{"formula": "HoRh", "sg": "Pm-3m", "xc": "r2SCAN0", "remark": "4f moments left out", "μ_spin(Rh) [μB]": 0.44}
{"formula": "L21 Rh2MnSn", "xc": "AM05", "μ_spin(Rh) [μB]": 0.00, "μ_spin(Mn) [μB]": 3.62}
{"formula": "HfRh", "sg": "Pm-3m", "xc": "AM05", "μ_spin(Rh) [μB]": 0.00}
{"formula": "Rh2 Si1", "sg": "#62", "xc": "HSE06+D3", "μ_spin(Rh) [μB]": 0.25}
{"formula": "pyrite-type rhodium diselenide", "xc": "BLYP", "μ_spin(Rh) [μB]": 0.00}